Computed values

| Compound | Space group | Case | Theory | Remark | Result |
|---|---|---|---|---|---|
| θ-Al2O3 | C2/m | vacancy of Al, on the Al site with 4 O neighbours at a mean 1.77 Å, net spin 2 μB at charge -1 and 1 μB at charge -2, in a metastable form at charge -1 | HISS | such barriers missed their lab check, and real ones can be far lower | Marcus barrier for electron capture in charge state -1 2.45 eV; Marcus barrier for hole capture in charge state -2 0.04 eV |
| extra O atom at an interstitial site near the amorphous Al₂O₃/amorphous InGa₃Zn₂O₈ interface | - | 5.8 Å into amorphous InGa₃Zn₂O₈ from interface 1, bonded to 1 O at charge +2 and to 1 Ga + 2 In + 1 Zn at charge -2 | TASK | one site in one model; the glass itself may hold the carrier; the defect moves or rebonds away from this site; the same calculation in HSE06 missed its lab check | thermodynamic transition level ε(+1/0) relative to the valence band maximum of amorphous InGa₃Zn₂O₈ 0.28 eV |